{"formula": "trigonal Al2MgGeO6", "sg": "P-3m1, trigonal", "xc": "HSE06+D3(BJ)", "calculated smallest direct gap [eV]": 1.575, "median energy of the optical transitions [eV]": 12.76}
{"formula": "BaGdFe4O7", "sg": "I-4", "xc": "GGA-PBEsol", "density [g/cm³]": 5.932, "mean distance to the nearest neighbour [Å]": 2.016, "lattice constant a [Å]": 6.218, "lattice constant c [Å]": 9.121, "mean distance from the Gd site to its 6 nearest neighbours [Å]": 2.271}
{"formula": "tetragonal Bi3Sr7O2", "sg": "I4/mmm, tetragonal", "xc": "MACE-MPA-0 (machine-learned potential)", "elastic constant C44 [GPa]": 16.23, "Poisson's ratio (Hill average)": 0.282, "longitudinal speed of sound in a polycrystal [km/s]": 3.249, "transverse speed of sound in a polycrystal [km/s]": 1.791, "elastic Debye temperature [K]": 189.3}
{"formula": "AlB2-type TiU2", "xc": "OFR2", "energy of formation [eV per atom]": -0.09}
{"formula": "GaSnBi2", "sg": "Fm-3m", "xc": "AM05", "energy of formation [eV per atom]": 0.08}
{"formula": "orthorhombic In2MgTe4", "sg": "Ama2, orthorhombic", "xc": "DFT-LDA", "calculated band gap [eV]": 0.42}
{"formula": "cubic SnIrTiLi", "sg": "F-43m, cubic", "case": "on the lattice of LiHfIrSn", "xc": "BLYP", "hole mass (harmonic mean over directions) [m_e]": 0.866, "shear modulus (Hill average) [GPa]": 32.79, "Young's modulus (Hill average) [GPa]": 88.26, "elastic constant C11 [GPa]": 132.5, "elastic constant C12 [GPa]": 77.01}
{"formula": "monoclinic CuAuCs2Te2", "sg": "C2/m, monoclinic", "xc": "HSE", "mean distance from the Cs site to its 9 nearest neighbours [Å]": 3.988}